| Compound | System | Theory | Remark | Result |
|---|---|---|---|---|
| amorphous SiO₂ with 4.1 × 10¹⁴ OH groups/cm² | reaction O-H* + O-As(NMe2)2* → (O)2As(NMe2)* + HNMe2 (later ligand exchange; following O-H* + As(NMe2)3 → O-As(NMe2)2* + HNMe2; the grafted As is bonded to one O of the surface), simulation box cross-sectional area: 1.45 nm2 | HSE06-D3(BJ)//r²SCAN+rVV10 with a ωB97M-V cluster correction | r2SCAN+rVV10 missed its lab check on barriers; a lower path may exist; one patch of a glass that a learned potential made; the saddle covers only part of the step | activation energy E_a 1.00 eV; transition-state energy relative to the adsorbed products 0.74 eV |
| β-Si3N4(0001) with 6.0 F and 6.0 NH per nm² | etch step (*N)SiF3 + CH3F(g) → *N(CH3) + SiF4(g) (CH3F breaking the last Si-N back bond; once the site has reacted with 2 HF), 1.50 nm² cell | HSE06-D3(BJ)//r²SCAN+rVV10 with a ωB97M-V cluster correction | r2SCAN+rVV10 missed its lab check on barriers | E_a (from the adsorbed state) 3.40 eV; TS energy relative to isolated reactants 3.04 eV; transition-state energy relative to the adsorbed products 4.07 eV; overall activation barrier including desorption (largest uphill energy difference from any state to a later one) 3.40 eV |
| (2×1) Si(100) with one hydrogen atom chemisorbed on each atom of the surface dimers | etch step (*Si)2(*SiH)SiF + HF(g) + H2O(g) → (*Si)2SiF2 + *SiH2 + H2O(g) (HF breaking the Si-Si dimer bond, with H2O as the proton's relay; doped with As; As in place of a subsurface Si, two bonds from the site), simulation box with 1.18 nm² in-plane area | r²SCAN+rVV10 | this method missed its lab check on barriers; a higher saddle may lie on the way; a state is metallic, and so sensitive to the k-mesh; for very heavy doping, and the dopant's effect is uncertain by about 0.1 eV; the saddle covers only part of the step | E_a (from the adsorbed state) 1.14 eV |
| Cl/Ge(001)-(2×1), Cl-covered everywhere but the reaction site | reaction BCl3(g) → BCl2* + Cl* (dissociative adsorption) at the two atoms of one dimer (bare Ge and bare Ge), slab model with a 2.56 nm² lateral cell | HSE06-D3(BJ)//r²SCAN+rVV10 with a ωB97M-V cluster correction | r2SCAN+rVV10 missed its lab check on barriers; a barrierless path may exist | E_a from the adsorbed state 0.25 eV; E_TS relative to separated reactants -0.39 eV; reverse barrier 0.86 eV; overall reaction barrier, maximum energy rise from any state to a subsequent state 0.25 eV |
| hydroxylated m-HfO₂(1̄11) surface bearing 2.3 terminal and 2.3 bridging OH plus 2.3 H₂O per nm² | reaction O-H* + Ta(NMe2)5 → O-Ta(NMe2)4* + HNMe2 (first ligand exchange), slab model with a 1.31 nm² lateral cell | RPBE//r²SCAN+rVV10 | r2SCAN+rVV10 missed its lab check on barriers | E_a from the adsorbed state 1.18 eV; E_TS relative to separated reactants 2.07 eV; barrier for the back reaction of the adsorbed products 0.71 eV |